DFT results

a-SiO₂ terminated by OH at an areal density of 4.1 nm⁻², band of the C-C stretch of CH3 bonded to C (mixed with the C-C stretch of CH2 bonded to C and Si; one mode per cell) at the reacting site before the step O-H* + O-Si(nPr)Cl2* → (O)2Si(nPr)Cl* + HCl (earlier: Si(nPr)Cl3 binds at O-H and loses Cl as HCl), 1.5 nm² cell by r²SCAN+rVV10 (remark: not checked against measurements; one small patch, and a learned potential made the glass) -> IR intensity per cell with the field normal to the surface 0.3 km/mol